crystal, space group, case, theory, remark, result
GaBAl4N6, Cm, -, PBE, -, mean bond length at the Ga site for 4-fold coordination 1.921 Å; mean bond length at the B site for 4-fold coordination 1.711 Å
Cd7ZnSe8, P3m1, "Ag substituting for Cd (site 5 of 7), 1 in 21", BLYP, doubtful, total magnetic moment per cell 0.427 μ_B; largest on-site spin moment 0.070 μ_B
mackinawite (FeS), P4/nmm, "2D sheet, 2 layers", r2SCAN+rVV10, doubtful, E_vac − EF 5.0 eV
rhombohedral ZnSiN2(11-20) surface, R3m, 9.2 Å film, PBE, -, surface energy γ 0.9 J/m^2